Computed values

crystal & case & theory & remark & isotropic component of the germanium-73 hyperfine tensor [MHz] & anisotropic ⁷³Ge hyperfine coupling constant b (A∥ = a + 2b) [MHz] \\
\hline
Ge & nitrogen-indium pair (N$_{\mathrm{Ge}}$–In$_{\mathrm{Ge}}$), at the measured lattice, charge -1, spin 1/2, about C3v symmetry, nucleus: Ge with 4 Ge at 2.45 to 2.46 Å, 8.27 Å from the atom with the most spin, mean of 6 alike & PBEsol on HSE06 geometries & the cell is far too small for this state; sensitive to the k-mesh; the isotropic part lacks core polarization & -13.8 & -0.24 \\